DFT results

We ran r2SCAN on Zr$_6$SnBAs (space group P$\bar{6}$, hexagonal) and found that its shear modulus is 82 GPa and its Young's modulus is 203 GPa. We ran r2SCAN on Na$_3$BiO$_4$ (space group C2/m, monoclinic) and found that its shear modulus is 48 GPa and its Young's modulus is 118 GPa.